First-principles data

1. potassium calcium iodide (K₆CaI₈) in No. 225: r2SCAN+rVV10 energy above the hull (EAH) 10 meV/atom, energy of cohesion 3.01 eV/atom, mass per unit volume 3.18 g/cc, formation energy per atom including spin-orbit coupling -1.703 eV/atom
2. BaSrHgAs2 in Cmc21: r2SCAN+rVV10 number of 4p electrons per arsenic atom in filled states 4.7, arsenic 4p band centre (filled states only, valence band top at zero) -1.68 eV
3. scandium cobalt silicide (ScCo₃Si₇) in No. 167: r2SCAN N(E_F) 0.16 per eV per atom
4. La₂Ni₄PdGa₃ intermetallic in No. 115: r2SCAN modulus of rigidity 24.6 GPa, Young's modulus E 68.7 GPa, negative ratio of transverse to axial strain 0.40, mass per unit volume 7.95 g/cc, bulk modulus 109 GPa, Ranganathan–Ostoja-Starzewski anisotropy index 1.9